Task: estimate the HSE06 on r²SCAN+rVV10 geometries result for Ti-substituted Hf$_{0.5}$Zr$_{0.5}$O$_2$ with the tetragonal P42/nmc structure and an Ti cation fraction of 3.12% (zero stress, one Zr$_{16}$Hf$_{15}$TiO$_{64}$ special quasirandom structure (SQS)) (remark: the same calculation in r2SCAN+rVV10 missed its lab check).
Answer: ΔE relative to the polar Pca2_1 phase 45.1 meV per formula unit

Task: estimate the r2SCAN meta-GGA result for Fe-doped tetragonal (P42/nmc) HfO$_2$ with Fe on 18.8% of cation sites and compensating vacancies on 4.69% of O sites (zero stress, one Hf$_{26}$Fe$_6$O$_{61}$ special quasirandom structure (SQS)) (remark: the same calculation in r2SCAN+rVV10 missed its lab check; the tetragonal cell is distorted, and is tetragonal only on average).
Answer: ΔE relative to the polar Pca2_1 phase -17.7 meV per formula unit

Task: estimate the HSE06 on r²SCAN+rVV10 geometries result for tetragonal (P42/nmc) Hf0.5Zr0.5O2 with Gd on 6.25% of the cation sites, Si on 3.12% of the cation sites and compensating vacancies on 1.56% of the O sites (stress-free, one quasi-random Zr15Hf14Gd2SiO63 cell) (remark: the same calculation in r2SCAN+rVV10 missed its lab check).
Answer: ΔE relative to the polar Pca2_1 phase -14.4 meV per formula unit

Task: estimate the HSE06 on r²SCAN+rVV10 geometries result for the P21/c monoclinic phase of HfO$_2$ with Ni dopants at 3.12% of cation sites and charge-neutralizing O vacancies at 1.56% of sites (zero stress, one Hf$_{31}$NiO$_{63}$ special quasirandom structure (SQS)) (remark: not checked against measurements).
Answer: ΔE relative to the polar Pca2_1 phase -63.7 meV per formula unit

Task: estimate the DFT-LDA result for the P21/c monoclinic phase of ZrO$_2$ with Co dopants at 9.38% of cation sites and charge-neutralizing O vacancies at 4.69% of sites (zero stress, one Zr$_{29}$Co$_3$O$_{61}$ special quasirandom structure (SQS)) (remark: not checked against measurements).
Answer: ΔE relative to the polar Pca2_1 phase -34.5 meV per formula unit

Q: What does DFT (PBEsol) give for antipolar orthorhombic (Pbca) ZrO2 with Ge on 6.25% of the cation sites, with the dopants filling adjacent cation planes in turn, normal to the polar phase's c axis (Zr$_{30}$Ge$_2$O$_{64}$ supercell, cell shape and volume relaxed to zero stress) (remark: not checked against measurements)?
A: The ΔE relative to the polar Pca2_1 phase is 19.9 meV per formula unit.

Task: estimate the r²SCAN+rVV10 result for antipolar orthorhombic Pbca Hf$_{0.5}$Zr$_{0.5}$O$_2$ with an aluminum cation fraction of 12.5% and a compensating oxygen-vacancy concentration of 3.12% of O sites (zero stress, one Hf$_{14}$Zr$_{14}$Al$_4$O$_{62}$ special quasirandom structure (SQS)) (remark: not checked against measurements; the polar phase is strongly distorted; a more distorted form of the stress-free polar phase is lower).
Answer: ΔE relative to the polar Pca2_1 phase -1.0 meV per formula unit

Task: estimate the r2SCAN meta-GGA result for Be-doped tetragonal (P42/nmc) Hf$_{0.5}$Zr$_{0.5}$O$_2$ with Be on 9.38% of cation sites and compensating vacancies on 4.69% of O sites (zero stress, one Zr$_{15}$Hf$_{14}$Be$_3$O$_{61}$ special quasirandom structure (SQS)) (remark: the same calculation in r2SCAN+rVV10 missed its lab check).
Answer: ΔE relative to the polar Pca2_1 phase -66.3 meV per formula unit

Task: estimate the r²SCAN+rVV10 result for the antipolar Pbca phase of Hf$_{0.5}$Zr$_{0.5}$O$_2$ with 12.5% of the cations replaced by Y, another 6.25% by Ge and 3.12% of the O atoms removed for charge compensation (zero stress, one Hf$_{13}$Zr$_{13}$Y$_4$Ge$_2$O$_{62}$ special quasirandom structure (SQS)) (remark: not checked against measurements).
Answer: ΔE relative to the polar Pca2_1 phase 0.5 meV per formula unit

Task: estimate the DFT-LDA result for the antipolar Pbca phase of Hf$_{0.5}$Zr$_{0.5}$O$_2$ with 12.5% of the cations replaced by Gd, another 6.25% by Si and 3.12% of the O atoms removed for charge compensation (zero stress, one Hf$_{13}$Zr$_{13}$Gd$_4$Si$_2$O$_{62}$ special quasirandom structure (SQS)) (remark: not checked against measurements; a more distorted form of the stress-free polar phase is lower).
Answer: ΔE relative to the polar Pca2_1 phase 4.8 meV per formula unit

Task: estimate the DFT-LDA result for Pb-doped tetragonal (P42/nmc) Hf$_{0.5}$Zr$_{0.5}$O$_2$ with Pb on 9.38% of cation sites and compensating vacancies on 4.69% of O sites (zero stress, one Zr$_{15}$Hf$_{14}$Pb$_3$O$_{61}$ special quasirandom structure (SQS)) (remark: the same calculation in r2SCAN+rVV10 missed its lab check; the tetragonal cell is distorted, and is tetragonal only on average).
Answer: ΔE relative to the polar Pca2_1 phase -26.2 meV per formula unit

Q: What does DFT-LDA give for tetragonal (P42/nmc) Hf0.5Zr0.5O2 with W on 12.5% of the cation sites and compensating vacancies on 6.25% of the cation sites (stress-free, one quasi-random Zr14Hf12W4O64 cell) (remark: the same calculation in r2SCAN+rVV10 missed its lab check; the polar phase is strongly distorted; the tetragonal cell is distorted, and is tetragonal only on average)?
A: The ΔE relative to the polar Pca2_1 phase is -25.7 meV per formula unit.

Task: estimate the r2SCAN meta-GGA result for Hf$_{0.5}$Zr$_{0.5}$O$_2$ in the antipolar Pbca structure, dual-substituted on the cation sublattice with 12.5% Gd and 12.5% Ta (zero stress, one Hf$_{12}$Zr$_{12}$Gd$_4$Ta$_4$O$_{64}$ special quasirandom structure (SQS)) (remark: not checked against measurements).
Answer: ΔE relative to the polar Pca2_1 phase -8.7 meV per formula unit

Task: estimate the r2SCAN meta-GGA result for Al-doped tetragonal HfO$_2$ (P42/nmc, 6.25% cation substitution, 1.56% of O sites vacant for charge compensation) with dopants sequentially filling adjacent cation planes perpendicular to the b axis of the polar phase (Hf$_{30}$Al$_2$O$_{63}$ supercell, cell shape and volume relaxed to zero stress) (remark: the same calculation in r2SCAN+rVV10 missed its lab check).
Answer: ΔE relative to the polar Pca2_1 phase 18.4 meV per formula unit

Q: What does HSE06 on r²SCAN+rVV10 geometries give for monoclinic (P21/c) ZrO2 with Sc on 6.25% of the cation sites and F on 3.12% of the anion sites (stress-free, one quasi-random Zr30Sc2O62F2 cell) (remark: not checked against measurements)?
A: The ΔE relative to the polar Pca2_1 phase is -61.7 meV per formula unit.

Q: What does DFT (PBEsol) give for non-polar orthorhombic (Pbcn) HfO2 with Sn on 6.25% of the cation sites and uncompensated vacancies on 3.12% of the O sites (stress-free, one quasi-random Hf30Sn2O62 cell) (remark: not checked against measurements)?
A: The ΔE relative to the polar Pca2_1 phase is 68.0 meV per formula unit.

Q: What does r2SCAN meta-GGA give for layer-ordered Si-doped m-ZrO$_2$ (P21/c, 12.5% of cations, consecutive cation planes filled in turn normal to the polar phase's a direction) (Zr$_{28}$Si$_4$O$_{64}$ supercell, cell shape and volume relaxed to zero stress) (remark: not checked against measurements)?
A: The ΔE relative to the polar Pca2_1 phase is -33.3 meV per formula unit.

Task: estimate the DFT-LDA result for Al,Ge-codoped m-Hf$_{0.5}$Zr$_{0.5}$O$_2$ (P21/c), 12.5% Al and 6.25% Ge per cation site, compensating V_O on 3.12% of O sites (zero stress, one Hf$_{13}$Zr$_{13}$Al$_4$Ge$_2$O$_{62}$ special quasirandom structure (SQS)) (remark: not checked against measurements; the polar phase is strongly distorted).
Answer: ΔE relative to the polar Pca2_1 phase -70.6 meV per formula unit

Q: What does HSE06 on r²SCAN+rVV10 geometries give for antipolar orthorhombic Pbca HfO$_2$ with a strontium cation fraction of 6.25% and a compensating oxygen-vacancy concentration of 3.12% of O sites (zero stress, one Hf$_{30}$Sr$_2$O$_{62}$ special quasirandom structure (SQS)) (remark: not checked against measurements)?
A: The ΔE relative to the polar Pca2_1 phase is -23.4 meV per formula unit.

Task: estimate the DFT-LDA result for the antipolar Pbca phase of HfO$_2$ with 3.12% C substitution on the cation sublattice (zero stress, one Hf$_{31}$CO$_{64}$ special quasirandom structure (SQS)) (remark: not checked against measurements).
Answer: ΔE relative to the polar Pca2_1 phase -14.4 meV per formula unit

Task: estimate the r2SCAN meta-GGA result for the antipolar Pbca phase of HfO$_2$ with 6.25% of the cations replaced by Gd, another 3.12% by Ce and 1.56% of the O atoms removed for charge compensation (zero stress, one Hf$_{29}$Gd$_2$CeO$_{63}$ special quasirandom structure (SQS)) (remark: not checked against measurements).
Answer: ΔE relative to the polar Pca2_1 phase -8.5 meV per formula unit

Q: What does HSE06 on r²SCAN+rVV10 geometries give for antipolar orthorhombic Pbca HfO$_2$ with an ytterbium cation fraction of 18.8% and a compensating oxygen-vacancy concentration of 4.69% of O sites (zero stress, one Hf$_{26}$Yb$_6$O$_{61}$ special quasirandom structure (SQS)) (remark: not checked against measurements; the polar phase is strongly distorted; a more distorted form of the stress-free polar phase is lower; the antipolar phase is strongly distorted)?
A: The ΔE relative to the polar Pca2_1 phase is -27.3 meV per formula unit.

Task: estimate the DFT-LDA result for non-polar orthorhombic (Pbcn) HfO2 with Ti on 12.5% of the cation sites (stress-free, one quasi-random Hf28Ti4O64 cell) (remark: not checked against measurements).
Answer: ΔE relative to the polar Pca2_1 phase 82.1 meV per formula unit

Task: estimate the r2SCAN meta-GGA result for Sn-doped Pbcn Hf$_{0.5}$Zr$_{0.5}$O$_2$ (12.5 cat.% Sn) (zero stress, one Hf$_{14}$Zr$_{14}$Sn$_4$O$_{64}$ special quasirandom structure (SQS)) (remark: not checked against measurements).
Answer: ΔE relative to the polar Pca2_1 phase 0.8 meV per formula unit